Compound; Space group; Case; Functional; Remark; Result
Ba₂MgAsSb; Cmc2₁; -; r2SCAN; -; V/N 35.5 Å³ per atom
In₂Ga₂SnO₈; P1̄; substitutional Al impurity at the In site (AlIn), 1-in-4 replacement; PBEsol; doubtful: it relaxed to a cell whose proportions differ from the given one's by over 8%; "computed largest energy gap near the Fermi level 1.653 eV; computed energy gap between occupied and unoccupied states 1.653 eV"
A15 Fe; Pm-3n; (001) surface, 9.4 Å film; HSE06; -; net magnetization 2.95 μB/atom
Li₂Hf₃ZrN₆; Cm; -; r2SCAN; doubtful; electron effective mass 0.66 mₑ
ScAg₃AsPO₈; Cm; -; rMS-RPBEl; -; electron effective mass 0.52 mₑ
CdHgS2; I-42d; (110) surface, 6.2 Å film; r2SCAN; -; E_surf 0.38 J m-2
brownmillerite-type dicalcium aluminate; -; substitutional Nb impurity at the Ca site (NbCa), 1-in-8 replacement; PBEsol; doubtful: two programs disagree under PBEsol; maximum local spin moment 1.488 Bohr magnetons
AlAsSe₃; C2/m; neutral Ar interstitial defect (Arᵢ), 30-atom supercell; r2SCAN+D3(BJ); -; "computed largest energy gap near the Fermi level 1.144 eV; computed energy gap between occupied and unoccupied states 1.144 eV"